Crystal, Space group, Case, Theory, Remark, Result
D03-ordered triiron aluminide, -, "substitutional Cu on the Fe site (next to 8 Fe), site fraction 1/24", r²SCAN+rVV10, -, density of states within about 0.4 eV of the Fermi level 0.743 states/eV per atom; spin polarisation near the Fermi level -53.77 %; net spin moment of the cell 57.1 μB; largest spin moment on one atom 2.691 μB
monoclinic AuBiO2 (110), P21/m, 9.2 Å thick film, DFT-r2SCAN, -, ionization potential 5.91 eV
rhombohedral ordered Cd0.6Hg0.4Se0.2Te0.8 (11-20), R3m, 9.1 Å thick film, DFT-PBEsol, -, electron affinity 4.14 eV
tetragonal HgSb2 (110), I41/amd, 4.1 Å thick film, DFT-HSE06, -, calculated band gap 1.06 eV
ZrS2Br2, -, "substitutional Cl on the Br site in a sheet, with 25% chlorine", DFT-r2SCAN, doubtful: the result may have an error that comes from the set-up or the analysis, ionization potential 6.45 eV
Au2PdSn, I-4m2, "(100) surface, 6.1 Å film", DFT-HSE06, doubtful: it includes the strain energy of another functional's geometry, surface energy 0.91 J/m2
triclinic GaSO3H, P-1, -, DFT-PBEsol, -, bulk modulus 16 GPa
tetragonal RuIrO4 (110), I41md, 4.5 Å thick film, DFT-r2SCAN, -, density of states within about 0.2 eV of the Fermi level 0.793 states/eV per atom
monoclinic HgZn2S3, P21, -, HISS, -, calculated band gap 2.29 eV
tetragonal MgAg2AsS4, I-4, -, DFT-r2SCAN, -, lattice constant a 5.819 Å; lattice constant c 10.93 Å
trigonal TiV3C2P2, P3m1, "substitutional Se on the P site (next to 3 Ti and 3 V), site fraction 1/8", MACE-MPA-0 (machine-learned potential), -, substitution energy 0.16 eV
cubic BaIrP, P213, "substitutional C on the P site, site fraction 1/16", DFT-r2SCAN, -, lattice constant a 6.473 Å; mean distance from the doped site to its 3 nearest neighbours 2.044 Å; change in volume per atom -1.302 %